Crystal	System	Functional	Remark	Result
a-Ga-Zn-O (cation ratio Ga:Zn = 1:5)	O atom (neighbours Ga at 1.84 Å (which has 4 O), Zn at 1.91 Å (3 O), Zn at 1.99 Å (4 O); 3.03 Å from the defect) at an O vacancy (charge +2; the missing O was bonded to 1 Ga and 3 Zn; nearest metals Zn at 2.3 Å, Zn at 2.4 Å, Zn at 2.5 Å, Ga at 3.1 Å and Zn at 3.4 Å), 1 eV smearing, energy calibration from the experimental ZnO peak position	LAK with a full core hole on r²SCAN geometries	such values missed their lab check; a learned potential made the glass; includes a lasting rearrangement of the glass	oxygen K-edge XAS onset (0.25 Mb cross-section threshold) 531.96 eV; normalized first moment of the O K-edge XAS spectrum over 528–548 eV 538.46 eV; location of the 1st of 2 maxima in the O K-edge absorption cross-section 536.0 eV; position of the 2nd of 2 oxygen K-edge absorption peaks 543.5 eV
a-Ga-Zn-O (cation ratio Ga:Zn = 5:1)	O atom (neighbours Ga at 1.89 Å (which has 4 O), Ga at 1.91 Å (4 O), Ga at 1.91 Å (4 O)), melt-quench model no. 4, without defects, 1 eV smearing, energy calibration from the experimental ZnO peak position	r²SCAN with half a core hole	such values missed their lab check; a learned potential made the glass	oxygen K-edge XAS onset (0.25 Mb cross-section threshold) 533.47 eV; normalized first moment of the O K-edge XAS spectrum over 528–548 eV 539.05 eV; location of the 1st of 3 maxima in the O K-edge absorption cross-section 535.0 eV; position of the 2nd of 3 oxygen K-edge absorption peaks 537.9 eV; position of the 3rd of 3 oxygen K-edge X-ray absorption peaks 545.4 eV
a-Ga2O3	O atom (of a hydroxyl; neighbours Ga at 1.83 Å (which has 4 O), Ga at 1.94 Å (4 O); H at 1.006 Å; 1.01 Å from the defect) at interstitial H (charge +1; as a hydroxyl; nearest metals Ga at 2.3 Å, Ga at 2.4 Å, Ga at 2.4 Å, Ga at 2.5 Å and Ga at 2.9 Å), 1 eV smearing, energy calibration from the experimental ZnO peak position	r²SCAN with a full core hole	such values missed their lab check; a learned potential made the glass	oxygen K-edge XAS onset (0.25 Mb cross-section threshold) 534.06 eV; normalized first moment of the O K-edge XAS spectrum over 528–548 eV 540.01 eV; energy of the sole O K-edge XANES peak 539.8 eV
amorphous mixed oxide of indium, gallium and zinc in the atomic proportions 1:4:1	O atom (neighbours Ga at 1.81 Å (which has 4 O), Ga at 1.86 Å (5 O), In at 2.38 Å (6 O)), melt-quench model no. 8, without defects, 1 eV smearing, energy calibration from the experimental ZnO peak position	LAK with a full core hole on r²SCAN geometries	such values missed their lab check; a learned potential made the glass	oxygen K-edge XAS onset (0.25 Mb cross-section threshold) 532.25 eV; normalized first moment of the O K-edge XAS spectrum over 528–548 eV 538.48 eV; energy of the sole O K-edge XANES peak 533.8 eV
amorphous mixed oxide of indium, gallium and zinc in the atomic proportions 3:2:1	O atom (neighbours Ga at 1.85 Å (which has 4 O), Zn at 1.95 Å (4 O), In at 2.16 Å (5 O)), melt-quench model no. 1, without defects, 1 eV smearing, energy calibration from the experimental ZnO peak position	LAK with a full core hole on r²SCAN geometries	such values missed their lab check; a learned potential made the glass	oxygen K-edge XAS onset (0.25 Mb cross-section threshold) 531.42 eV; normalized first moment of the O K-edge XAS spectrum over 528–548 eV 538.45 eV; location of the 1st of 5 maxima in the O K-edge absorption cross-section 532.5 eV; position of the 2nd of 5 oxygen K-edge absorption peaks 534.1 eV; position of the 3rd of 5 oxygen K-edge X-ray absorption peaks 538.1 eV; photon energy of the 4th of 5 absorption maxima at the oxygen K edge 540.0 eV
a-In-Zn-O (cation ratio In:Zn = 1:2)	O atom (neighbours Zn at 1.94 Å (which has 4 O), Zn at 1.97 Å (4 O), Zn at 2.00 Å (4 O), In at 2.24 Å (6 O)), melt-quench model no. 5, without defects, 1 eV smearing, energy calibration from the experimental ZnO peak position	r²SCAN with a full core hole	such values missed their lab check; a learned potential made the glass	oxygen K-edge XAS onset (0.25 Mb cross-section threshold) 532.09 eV; normalized first moment of the O K-edge XAS spectrum over 528–548 eV 538.48 eV; location of the 1st of 2 maxima in the O K-edge absorption cross-section 534.7 eV; position of the 2nd of 2 oxygen K-edge absorption peaks 540.9 eV
a-In-Zn-O (cation ratio In:Zn = 1:5)	O atom (neighbours Zn at 1.93 Å (which has 4 O), Zn at 1.96 Å (4 O), Zn at 2.00 Å (4 O), In at 2.15 Å (5 O)), melt-quench model no. 3, without defects, 1 eV smearing, energy calibration from the experimental ZnO peak position	r²SCAN with a full core hole	such values missed their lab check; a learned potential made the glass	oxygen K-edge XAS onset (0.25 Mb cross-section threshold) 532.05 eV; normalized first moment of the O K-edge XAS spectrum over 528–548 eV 538.67 eV; location of the 1st of 5 maxima in the O K-edge absorption cross-section 533.8 eV; position of the 2nd of 5 oxygen K-edge absorption peaks 535.7 eV; position of the 3rd of 5 oxygen K-edge X-ray absorption peaks 537.5 eV; photon energy of the 4th of 5 absorption maxima at the oxygen K edge 541.8 eV
a-In-Ga-O (cation ratio In:Ga = 1:2)	O atom (neighbours Ga at 1.93 Å (which has 5 O), Ga at 2.04 Å (5 O), In at 2.28 Å (6 O), In at 2.32 Å (6 O)), melt-quench model no. 4, without defects, 1 eV smearing, energy calibration from the experimental ZnO peak position	r²SCAN with a full core hole	such values missed their lab check; a learned potential made the glass	oxygen K-edge XAS onset (0.25 Mb cross-section threshold) 532.34 eV; normalized first moment of the O K-edge XAS spectrum over 528–548 eV 538.32 eV; location of the 1st of 3 maxima in the O K-edge absorption cross-section 534.0 eV; position of the 2nd of 3 oxygen K-edge absorption peaks 538.1 eV; position of the 3rd of 3 oxygen K-edge X-ray absorption peaks 545.9 eV
amorphous Ga-Zn oxide (Ga:Zn = 1:1)	O atom (neighbours Ga at 1.84 Å (which has 4 O), Zn at 1.99 Å (5 O), Zn at 2.05 Å (4 O), Zn at 2.11 Å (4 O)), defect-free, quenched sample 7, 1 eV broadening, energy scale calibrated to ZnO's measured peak	r²SCAN with a full core hole	such values missed their lab check; a learned potential made the glass	oxygen K-edge XAS onset (0.25 Mb cross-section threshold) 532.40 eV; normalized first moment of the O K-edge XAS spectrum over 528–548 eV 538.74 eV; location of the 1st of 3 maxima in the O K-edge absorption cross-section 535.5 eV; position of the 2nd of 3 oxygen K-edge absorption peaks 542.1 eV; position of the 3rd of 3 oxygen K-edge X-ray absorption peaks 546.2 eV
low-density amorphous structure of InGaZnO4 at 5.24 grams per cubic centimetre	O atom (neighbours Zn at 1.89 Å (which has 3 O), In at 2.11 Å (5 O), In at 2.17 Å (5 O); 2.7 Å from the defect) at an O vacancy (charge 0; the missing O was bonded to 2 Ga and 1 Zn; nearest metals Ga at 1.4 Å, Ga at 1.6 Å, Zn at 2.2 Å, Ga at 3.3 Å and In at 3.3 Å), 1 eV smearing, energy calibration from the experimental ZnO peak position	r²SCAN with half a core hole	such values missed their lab check; a learned potential made the glass	oxygen K-edge XAS onset (0.25 Mb cross-section threshold) 531.28 eV; normalized first moment of the O K-edge XAS spectrum over 528–548 eV 538.25 eV; location of the 1st of 3 maxima in the O K-edge absorption cross-section 533.3 eV; position of the 2nd of 3 oxygen K-edge absorption peaks 536.4 eV; position of the 3rd of 3 oxygen K-edge X-ray absorption peaks 545.1 eV
amorphous mixed oxide of indium, gallium and zinc in the atomic proportions 1:2:1	O atom (neighbours Ga at 1.89 Å (which has 5 O), Zn at 2.04 Å (4 O), In at 2.19 Å (6 O), In at 2.32 Å (7 O)), melt-quench model no. 7, without defects, 1 eV smearing, energy calibration from the experimental ZnO peak position	r²SCAN with half a core hole	such values missed their lab check; a learned potential made the glass	oxygen K-edge XAS onset (0.25 Mb cross-section threshold) 531.53 eV; normalized first moment of the O K-edge XAS spectrum over 528–548 eV 538.87 eV; location of the 1st of 4 maxima in the O K-edge absorption cross-section 536.2 eV; position of the 2nd of 4 oxygen K-edge absorption peaks 538.8 eV; position of the 3rd of 4 oxygen K-edge X-ray absorption peaks 541.7 eV; photon energy of the 4th of 4 absorption maxima at the oxygen K edge 545.2 eV
amorphous mixed oxide of indium, gallium and zinc in the atomic proportions 1:1:4	hydroxyl's O at interstitial H (charge +1)	LAK with a full core hole on r²SCAN geometries	such values missed their lab check; a learned potential made the glass; most sites include a lasting rearrangement of the glass	O K-edge XAS onset energy averaged over the 5 sites coordinated by 3 Zn (at a cross section of 0.25 Mb, broadened by 1 eV, aligned to the experimental ZnO peak) 533.65 eV; O K-edge XAS centroid (528–548 eV, 1 eV broadening, calibrated to the measured ZnO peak, averaged over 23 sites) 539.49 eV; min E_centroid across 23 sites for O K-edge XAS (528–548 eV, 1 eV broadening, calibrated on the measured ZnO peak) 539.06 eV; O K-edge absorption centroid (528–548 eV, 1 eV broadening, calibrated to the measured ZnO peak, maximum over 23 sites) 539.92 eV; 1σ(E_centroid) for O K-edge XAS over 23 sites 0.23 eV; centroid of the O K-edge X-ray absorption spectrum from 528 to 548 eV, broadened by 1 eV, aligned to the experimental peak of ZnO and averaged over the 4 O sites coordinated by 1 Ga and 2 Zn 539.58 eV